DFT results

[DFT (r2SCAN)] ZnTe [F-43m]: formation energy from the elements = -0.57 eV atom⁻¹; vs experimental value: formation enthalpy -28.1 kcal/mol, or -0.609 eV/atom (298 K)
[DFT (r2SCAN)] CsRb2BiF6 [R3]: formation energy from the elements = -2.82 eV atom⁻¹
[r2SCAN+U] Mn1 Na1 O3 Sb1 [P-1]: formation energy from the elements = -1.76 eV atom⁻¹
[DFT (r2SCAN)] Cs3LaF6 [P-31c]: formation energy from the elements = -3.49 eV atom⁻¹